DFT results

wurtzite GaN (P63mc), Ca on Ga's site next to interstitial F, charge -1, spin 1/2, about C1 symmetry, nucleus: Ga with 4 N at 1.89 to 1.94 Å, 1.89 Å from the atom with the most spin
functional: PBEsol on HSE06 geometries
remark: the isotropic part lacks core polarization
⁶⁹Ga isotropic hyperfine coupling: -87.9 MHz
⁶⁹Ga anisotropic hyperfine parameter b (A∥ = a + 2b): 5.07 MHz